DFT results

PET-MAD-S 1.6 (machine-learned potential) predicts that LaPtGa2 (Cmcm) has a G_VRH of 21.47 GPa, a Young's modulus (Voigt–Reuss–Hill average) of 58.86 GPa, a VRH Poisson's ratio of 0.371, a polycrystalline longitudinal sound velocity of 3.381 km/s, a transverse elastic wave velocity in the polycrystal of 1.531 km/s and a θ_D from elastic constants of 184.9 K.

DFT-r2SCAN gives CaFeIrGe2 (C2) a net magnetic moment μ of 0.50 μ_B/atom.

mTASK gives Mn2RuC6N6 (P-31m) a net magnetic moment μ of 0.00 μ_B/atom.

DFT-HSE06 predicts that Ba5BiAsO2 (Cm) (keeping the Ba5BiSbO2 lattice) has a calculated energy gap of 1.54 eV.